{"compound": "SrZn2InGe", "space_group": "I4mm", "system": "on the lattice of SrMg2InGe", "method": "DFT (r2SCAN)", "average nearest-neighbour interatomic distance [angstrom]": 2.902, "average of the 8 shortest interatomic distances from the Zn site [angstrom]": 3.006}
{"compound": "Cd6LaSc", "space_group": "P4/mmm", "method": "PET-OMAD-S (machine-learned potential)", "arithmetic mean of the Voigt and Reuss shear moduli [GPa]": 18.37, "aggregate Young's modulus Y (VRH) [GPa]": 49.84, "elastic stiffness coefficient c11 [GPa]": 90.43, "elastic stiffness coefficient c12 [GPa]": 32.39, "elastic stiffness coefficient c13 [GPa]": 51.18, "elastic stiffness coefficient c33 [GPa]": 70.70}
{"compound": "HfAlNbN3", "space_group": "P3m1", "method": "DFT (r2SCAN)", "unit cell dimension a [angstrom]": 3.068, "c [angstrom]": 7.631, "ρ [g/cm^3]": 9.088, "average nearest-neighbour interatomic distance [angstrom]": 2.118}
{"compound": "MoCoIrGe", "space_group": "F-43m", "method": "DFT-PBEsol", "density of states N(E) averaged over approximately EF ± 0.2 eV [states/eV per atom]": 0.716, "mean magnitude of the group velocity on the Fermi surface [10⁵ m/s]": 2.357, "arithmetic mean of the Voigt and Reuss shear moduli [GPa]": 66.52, "aggregate Young's modulus Y (VRH) [GPa]": 184.5, "elastic stiffness coefficient c11 [GPa]": 315.1, "elastic stiffness coefficient c12 [GPa]": 250.4}